{"compound": "4H-CSi", "space_group": "P6₃mc, hexagonal", "system": "complex formed by Si-site Ga and a F interstitial, 4H polytype, charge -1, spin 1/2, on the hexagonal site of Si, about C1 symmetry, nucleus: C with 4 Si at 1.87 to 1.89 Å, 2.82 Å from the atom with the most spin", "method": "DD-PBE0 on HSE06 geometries", "remark": "this charge is never the stable one", "¹³C isotropic hyperfine parameter a_iso [MHz]": 22.3, "anisotropic ¹³C HFC A_aniso (A∥ = A_iso + 2A_aniso) [MHz]": 6.12, "Voronoi spin population of the atom [electrons]": 0.057}
{"compound": "diamond (C)", "system": "complex formed by a substitutional Be impurity and a substitutional Si impurity, charge -1, spin 1/2, about C3v symmetry, nucleus: C with 4 C at 1.54 to 1.56 Å, 4.23 Å from the atom with the most spin, mean of 3 alike", "method": "HSE06 hybrid DFT", "¹³C isotropic hyperfine parameter a_iso [MHz]": 7.65, "anisotropic ¹³C HFC A_aniso (A∥ = A_iso + 2A_aniso) [MHz]": 0.63, "Voronoi spin population of the atom [electrons]": 0.004, "s-orbital spin population in the atom's PAW sphere [electrons]": 0.001, "PAW-sphere p spin population of the atom [electrons]": 0.002}